DFT results

formula	space group	case	functional	largest long-lived d-shell local moment in the paramagnetic state [μB]	largest instantaneous d-electron local moment [μB]
tetragonal CaCoPdGe2	I-4m2, no. 119	-	PBEsol+DMFT	0.474	1.473
tetragonal Ti2NbMn3	P4/mmm, no. 123	V_Ti^0, supercell of 24 atoms	PBEsol+DMFT	1.890	2.659